{"formula": "YSbO3", "sg": "R3m", "xc": "vdW-DF-C09", "volume [Å³/atom]": 17}
{"formula": "Ba4SSe3", "sg": "Pmmm", "xc": "PET-MAD-S 1.6+D3(BJ) (machine-learned potential)", "shear modulus (Hill average) [GPa]": 26.04, "Young's modulus (Hill average) [GPa]": 64.72, "Poisson's ratio (Hill average)": 0.243, "longitudinal speed of sound in a polycrystal [km/s]": 3.980, "transverse speed of sound in a polycrystal [km/s]": 2.320, "elastic Debye temperature [K]": 234.0}
{"formula": "Zn4Cd2S3Se3", "sg": "P3m1", "xc": "r²SCAN", "theoretical band gap [eV]": 1.2}
{"formula": "GeSe", "sg": "R-3m", "xc": "vdW-DF3-opt2", "lowest optical phonon at the zone centre (negative if imaginary) [cm⁻¹]": 68.97}